Calculated properties

(100)-oriented tetragonal Ag2LaPd5 surface [I4/mmm], thickness t = 6.2 Å; r2SCAN meta-GGA; vacuum work function: 3.97 eV
orthorhombic Cd2HgTe3 [Cmc2_1]; DFT (PBEsol); mean atomic volume: 34.4 A^3/atom
hexagonal Bi2GaY6 [P-62m]; DFT (PBEsol); average DOS within approximately ±0.4 eV of the Fermi level: 1.385 states/eV per atom
Sn4TeSe3 [Pm-3m]; DFT-LDA (remark: doubtful: differences from other cells or methods may come from unequal k-meshes, smearings or other settings); highest phonon frequency at q = 0 for the cell used in the calculation: 124.2 cm⁻¹
tetragonal Ga3Ni4SiY2 [P-4m2]; r2SCAN meta-GGA; average DOS within approximately ±0.4 eV of the Fermi level: 0.590 states/eV per atom
(001)-oriented orthorhombic Cr2N5Ti3 surface [Immm], thickness t = 21.9 Å; MS-PBEl; vacuum work function: 3.06 eV
tetragonal Ga2ScY2 [P4/mbm], V_Ga (q = 0), supercell size: 30 atoms, reference: pure elements; r2SCAN meta-GGA; formation energy: 2.28 eV
BCPdY, (100) surface slab, thickness ≈ 9 Å, indices referred to the ordered cell, Pt substituted for the outermost Pd; AM05; vacuum work function: 3.65 eV
orthorhombic Al9Co2Y3 [Immm], V_Al (q = 0) (10-fold site), supercell size: 28 atoms, reference: pure elements; r2SCAN meta-GGA; formation energy: 1.97 eV
(111)-oriented cubic Ga3Y surface [Pm-3m], thickness t = 14.6 Å; DFT-LDA (remark: doubtful: it includes the strain energy of another functional's geometry); E_surf: 1.16 J m⁻²
rhombohedral Fe2Sb3 [R-3c]; PET-OMat-S (machine-learned potential); incompressibility: 108 GPa
trigonal C2N2Nb3Ta5 [P3m1], Nb-site vanadium (site 1 of 3), 1/12 substitution; HSE06 hybrid DFT; average DOS within approximately ±0.4 eV of the Fermi level: 0.330 states/eV per atom
monoclinic Hf10Sb4SnV [C2], Ta_Hf (6-fold site), 1/20 substitution; SCAN+rVV10 (remark: doubtful: it includes the strain energy of another functional's geometry); substitutional energy: 0.45 eV
orthorhombic Al4CoPtRu2 [Cmmm], Ru_Pt (q = 0), supercell size: 32 atoms, reference: pure elements; DFT (PBEsol); formation energy: 0.98 eV
CaSn2, (10-10) surface slab, ~12 Å thick, outermost Sn replaced by Ge; TASK; average DOS within approximately ±0.2 eV of the Fermi level: 0.451 states/eV per atom
NbMnNiGa [F-43m]; r2SCAN meta-GGA; mean atomic volume: 13.1 A^3/atom
YPt5Pd2 [Pbam], Li substituting for Pd, 1 in 8; r2SCAN meta-GGA; lattice constant a: 5.645 Å; lattice parameter b: 11.48 Å; c-axis length: 3.989 Å; ⟨dNN⟩ (dopant site, 12-fold coordination): 2.827 Å; volumetric strain based on volume per atom: -0.354 %
tetragonal Ca2GaPt4Zn3 [P-4m2], Ga_Pt (q = 0) (site 1 of 3), supercell size: 30 atoms, reference: pure elements; DFT (PBEsol); formation energy: 0.84 eV
CaLa2Cu3 [P4/mmm]; TM; theoretical energy band gap: 0.00 eV
monoclinic CdMg4O6Zn [C2/m], V_Zn (q = 0), 48 atoms per supercell; BLYP (remark: doubtful: the moment doesn't fit the electron count, so bands are partly filled on this k-mesh); theoretical largest gap near EF: 2.877 eV; theoretical energy separation between the highest filled and lowest empty states: 0.000 eV
monoclinic Cd4HgS6Zn [Cm]; HSE12; theoretical energy band gap: 2.24 eV
(100)-oriented orthorhombic Al3CoNi3 surface [Imm2], thickness t = 5.3 Å; r2SCAN meta-GGA; magnetization M: 0.30 μB per atom
(100)-oriented tetragonal Al4CoRu3 surface [I4/mmm], thickness t = 10.4 Å; r2SCAN+rVV10; vacuum work function: 4.87 eV
orthorhombic AlBP2 [Pmn2_1], V_Al (q = 0), 32 atoms per supercell; r2SCAN meta-GGA; theoretical largest gap near EF: 0.239 eV; theoretical energy separation between the highest filled and lowest empty states: 0.239 eV
(110)-oriented orthorhombic AlCuNi2 surface [Pmmm], thickness t = 4.1 Å; optPBE-vdW; average DOS within approximately ±0.2 eV of the Fermi level: 0.678 states/eV per atom
monoclinic Ag2AuF6Ga [C2/m], V_F (q = 0) (2-fold site), supercell size: 30 atoms, reference: pure elements; DFT (PBEsol); formation energy: 3.62 eV
triclinic Ge2S6SiSnTe2 [P1]; DFT (PBEsol); ΔH_mix relative to SnGe2SiTe8 (P-4) and SnGe2SiS8 (P-4): 13.48 meV/atom
HfZr2Ru3Ge2Si [Amm2]; r2SCAN meta-GGA; theoretical energy band gap: 0.00 eV
tetragonal AgIrRu6 [P4/mmm], Pd_Ag, 1/4 substitution; HSE06 hybrid DFT; average DOS within approximately ±0.4 eV of the Fermi level: 0.848 states/eV per atom
orthorhombic Cd2HgTe4Zn [Amm2]; HSE06 hybrid DFT; theoretical largest gap near EF: 1.098 eV; theoretical energy separation between the highest filled and lowest empty states: 1.098 eV
(100)-oriented tetragonal Cd2CuInS4 surface [I-42m], thickness t = 14.1 Å; HSE06 hybrid DFT; ionization potential: 5.63 eV
monoclinic MoO6W [Pm], isolated sheet, 2L; r2SCAN+rVV10 (remark: doubtful); electron affinity (EA): 6.96 eV